Simulation summary

| compound | symmetry | system | theory | result |
|---|---|---|---|---|
| Ti5Ir3Ga2 | P3m1 | - | mBEEF | mean density of states in a window of roughly ±0.2 eV centred on EF 0.989 states/eV per atom |
| rhombohedral Ta₅C₃P₂ | No. 166 | +1.5% uniaxial deformation along [0001] | DFT-PBEsol | mean density of states in a window of roughly ±0.2 eV centred on EF 0.263 states/eV per atom; energy relative to the unstrained structure 2.707 meV atom⁻¹; σ_uniaxial (tensile > 0) 4.720 GPa |